DFT results

M08-SO predicts that orthorhombic Zn3Cd5SeTe7 (Pmm2) (remark: doubtful) has an Im(ñ) at 589 nm of 0.000, a refractive index at a wavelength of 193 nm of 3.192 and an Im(ñ) at 193 nm of 2.409. r2SCAN+rVV10 gives RbCsAu4AsP (F222) (remark: doubtful) an Im(ñ) at 589 nm of 1.977. DFT (PBEsol) predicts that tetragonal Sr-Pd-Ga compound SrPd3Ga (P4/nmm) (remark: doubtful) has an Im(ñ) at 589 nm of 3.243. r2SCAN meta-GGA predicts that cubic lutetium aluminum nitride Lu3AlN (Pm-3m) (remark: doubtful: two programs disagree under PBEsol) has an Im(ñ) at 589 nm of 3.094. DFT (PBEsol) predicts that tetragonal hafnium iridium silicide Hf2IrSi2 (P4/mbm) (remark: doubtful: two programs disagree under PBEsol) has an Im(ñ) at 589 nm of 2.326. rev-vdW-DF2 gives Bi4SeTe5 (P2/m) (remark: doubtful) an Im(ñ) at 589 nm of 6.177. rev-vdW-DF2 predicts that monoclinic ZrW2MoSe7S (Pm) (remark: doubtful) has an Im(ñ) at 589 nm of 0.947. r2SCAN meta-GGA predicts that an antimony atom occupying a phosphorus lattice site (SbP) (site 3 of 3) in tetragonal calcium silver copper phosphide Ca2AgCu3P4 (P-4m2) (x_Sb = 12.5%) (remark: doubtful) has an Im(ñ) at 589 nm of 1.164. r2SCAN meta-GGA gives tetragonal Ta-Os-Ru compound Ta6OsRu (P4/mmm) (remark: doubtful: two programs disagree under PBEsol) an Im(ñ) at 589 nm of 3.256 and an Im(ñ) at 193 nm of 3.094. r2SCAN meta-GGA predicts that monoclinic Ir-Au compound Ir5Au (P2/m) (remark: doubtful: two programs disagree under PBEsol) has an Im(ñ) at 589 nm of 5.659 and an Im(ñ) at 193 nm of 1.851. mTASK predicts that monoclinic cadmium mercury zinc selenide CdHgZn3Se5 (Cm) (remark: doubtful) has an Im(ñ) at 589 nm of 0.223. r2SCAN meta-GGA predicts that tetragonal indium gallium sulfide InGaS2 (I4/mcm) (remark: doubtful) has an Im(ñ) at 589 nm of 0.460.